DFT results

At the DD-r²SCANH with spin-orbit coupling level, monoclinic Ac2 Ca1 O3 Te1 (space group C2/m) shows a DD-r²SCANH E_g(min. direct) − E_g(fundamental) of 0.00 eV.
According to r²SCAN+rVV10, from the Fermi surface, rhombohedral ordered Ba0.5Sr0.5Cu2Ga (space group R-3m) has an average Drude plasma frequency of 5.34 eV.
According to DFT-r2SCAN, hexagonal Nb1 V2 (space group P63/mmc) has a net magnetic moment μ of 0.00 μB/atom.
According to DFT-r2SCAN, tetragonal Be2 Pd1 Rh1 (space group P4/mmm) has a 300 K resistivity of 8-nm-wide square nanowires calculated with the r²SCAN functional of 18.0 μΩ cm.
According to r²SCAN+rVV10, Y4Ru3Cl2 (space group I4/mmm) has a ρ_calc of 6.49 g/cm^3, an energy relative to the most stable decomposition products of 94 meV atom⁻¹, an atomization energy per atom of 5.40 eV/atom and a DOS at E_F of 0.29 per eV per atom.
At the DFT-r2SCAN level, cubic Cu1 Ge1 Ta6 (space group Pm-3) shows a ρ_calc of 15.07 g/cm^3, an energy relative to the most stable decomposition products of 183 meV atom⁻¹, an atomization energy per atom of 6.95 eV/atom and a DOS at E_F of 1.12 per eV per atom.
According to r²SCAN+rVV10, orthorhombic C4 Li1 Tl1 (space group Immm) has a cell volume per atom of 14.3 Å³/atom.
According to DFT-HSE06, rock-salt strontium sulfide has a computed energy gap of 3.43 eV. When SrS (Fm-3m) is measured, the band gap is 4.3 eV (face-centred cubic).
At the DFT-r2SCAN level, KNO2 (space group Imm2) shows a computed minimum vertical gap between the valence and conduction bands of 3.07 eV.
According to DFT-PBE, Pt2InAl (space group I4/mcm) has a net magnetic moment μ of 0.00 μB/atom.
According to optB86b-vdW, SnSiP (space group P-3m1) has a ρ_calc of 4.37 g/cm^3, an energy relative to the most stable decomposition products of 44 meV atom⁻¹ and a DOS at E_F of 0.33 per eV per atom.
At the r²SCAN+rVV10 level, hexagonal Hg1 Mo3 Se4 Te2 (space group P-6m2) shows a lowest zone-center optical phonon frequency of 14 cm^-1 and a top of the phonon spectrum at Γ with the LO–TO correction applied of 347 cm^-1.